| crystal | symmetry | functional | E_MAE [meV per magnetic atom] |
|---|---|---|---|
| Sr₂Mn(BO₃)₂ | R3̄m | r2SCAN+SOC | 0.018 |
| Sr3Fe2MoO9 | P-3m1 | r2SCAN+SOC | 0.020 |
| La₂TiPd₃Sb₄ | P4̄m2 | r2SCAN+SOC | -0.45 |
| Fe₄Pd₁₅Cu | P4/mmm | r2SCAN+SOC | -0.11 |
| Sc3ZrFe8 | R3m | r2SCAN+SOC | 0.0016 |
| Sc₅Mn₂C₇ | Cmmm | r2SCAN+SOC | 0.035 |
| C6H18Cl4MnN2 | P21/c | r2SCAN+SOC | 0.0098 |
| ScNi₂Pd | P4/mmm | r2SCAN+SOC | -0.018 |
| Sc₃Ni₈Ir | R3m | r2SCAN+SOC | 0.20 |
| KLiCrCl6 | C2 | r2SCAN+SOC | 0.017 |
| VFe₄Pt₅ | P4/mmm | r2SCAN+SOC | 1.7 |
| Fr₂CrF₅ | P4/mmm | r2SCAN+SOC | -0.034 |